Q: What does PET-OMAD-S (machine-learned potential) give for the magnesium mercury sulfide Mg₂HgS₃ in Cc?
A: The polycrystalline shear modulus in the Voigt-Reuss-Hill approximation is 16.70 GPa, the VRH-averaged elastic modulus E is 45.62 GPa, the frequency of the highest optical mode at Γ in the computed cell is 348.5 cm^-1, the Voigt-Reuss-Hill Poisson ratio ν_VRH is 0.366, the longitudinal wave speed c_L in a polycrystal is 4.393 km s⁻¹ and the transverse sound velocity v_t of the polycrystalline aggregate is 2.019 km s⁻¹.